DFT results

With rev-vdW-DF2 on r2SCAN+rVV10 geometries, we obtain for the reaction Si-CH3 + H2O → Si-OH + CH4 of one molecule with one Si-CH3 bond in organosilica glass (SiCOH) with Si:CH3 = 3:2 (model composition Si₂₇C₁₈O₄₅H₅₄) (scission of one 1.83 Å bond chosen for its low-lying transition state, with 3 O and 1 C around the attacked silicon and 3 H and 1 Si around the leaving carbon, whose other bonds lie 110°, 111° and 113° from it) (remark: not checked against measurements; the glass is a bond-switching model) an insertion energy of the intact molecule from the gas phase to a site beside the bond in the empty glass of -0.35 eV.
Calculations on a free pair of neutral vanadium and gold atoms (lowest of the calculated electronic states) with scalar-relativistic r2SCAN yield an E(next) − E(lowest) for the electron configurations found at R = 0.3 Å of 0.54 eV, an E(next) − E(lowest) for the electron configurations found at R = 0.45 Å of 0.34 eV, an E(next) − E(lowest) for the electron configurations found at R = 0.5 Å of 0.47 eV, an E(next) − E(lowest) for the electron configurations found at R = 0.6 Å of 0.51 eV, an E(next) − E(lowest) for the electron configurations found at R = 0.8 Å of 0.97 eV and an E(next) − E(lowest) for the electron configurations found at R = 0.9 Å of 0.94 eV.
Calculations on the reaction O-H* + Ru(acac)2(CO)2 → O-Ru(acac)(CO)2* + Hacac (Ru(acac)2(CO)2 = bis(acetylacetonato)dicarbonylruthenium) at a full inhibitor layer of (dimethylamino)trimethylsilane (bound by SiMe3(NMe2) + H* → SiC3H9* + C2H7N; 2.8 per nm²) on amorphous SiO2 with 4.1 OH per nm² (1.45 nm² cell) with optB88-vdW//r2SCAN+rVV10 (remark: not checked against measurements; from a constrained structure, not a true saddle; one patch of a glass that a learned potential made; the slab has a lower form) yield an energy of the transition state with respect to the separated reactants of 2.94 eV, an activation barrier relative to the adsorbed state of 4.10 eV and an increase in TS energy caused by the inhibitor, relative to the uninhibited surface, each at its best site of 3.46 eV.
With a mean-field microkinetic model on r2SCAN+rVV10//rev-vdW-DF2 (worse than guessing on published processes), we obtain for thermal atomic layer deposition of NiAl from Ni(CO)₄, followed by Al(CH₃)₂Cl and then H₂, on the mixed Al/Ni-terminated NiAl(110) surface (doses: 10 Pa for 2 s then 100 Pa for 10 s then 100 Pa for 10 s, with 5 s purges) (remark: this model missed its lab check; growth from the precursor alone may be false; the model has no sink for the precursor's carbon, so any that stays limits growth; unlimited, CVD-like growth from an endless supply of gas, off the film's composition) a net growth per cycle (GPC) of Al at 400 °C of 440 atoms/nm² and a net growth per cycle (GPC) of Ni at 400 °C of 17000 atoms/nm².